## the gas-phase ligand exchange In(CH3)3 + SiCl4 → In(CH3)2Cl + SiCl3CH3
ωB97M-V//ωB97X-D3(BJ) results
remark: not checked against measurements
reaction enthalpy ΔHr (298 K): -93.2 kJ/mol
reaction Gibbs energy ΔrG at 100 °C and 1 bar: -94.0 kJ/mol
reaction Gibbs energy ΔrG at 200 °C and 1 bar: -94.5 kJ/mol
reaction Gibbs energy ΔrG at 300 °C and 1 bar: -95.0 kJ/mol
reaction Gibbs energy ΔrG at 400 °C and 1 bar: -95.6 kJ/mol

## gas-phase reaction Ru(chd)(CO)2 + Si(OOH)(OSiH3)3 → RuH(OOSi(OSiH3)3)(chd)(CO)2, second reactant: a molecular model of a hydroperoxide; surface modeled: silica; chd: 1,3-cyclohexadiene
ωB97M-V//ωB97X-D3(BJ) results
remark: not checked against measurements; a species has a lower, rearranged form
reaction enthalpy ΔHr (298 K): -45.5 kJ/mol
reaction Gibbs energy ΔrG at 100 °C and 1 bar: 38.1 kJ/mol
reaction Gibbs energy ΔrG at 200 °C and 1 bar: 61.0 kJ/mol
reaction Gibbs energy ΔrG at 300 °C and 1 bar: 83.9 kJ/mol
reaction Gibbs energy ΔrG at 400 °C and 1 bar: 106.6 kJ/mol